According to WC, tetragonal PdPt5Ga2 [No. 139] (remark: doubtful: it includes the strain energy of another functional's geometry) has a ΔH_mix relative to Pt3Ga (Pm-3m) and Pd3Ga (Pm-3m) of -3.362 meV/atom.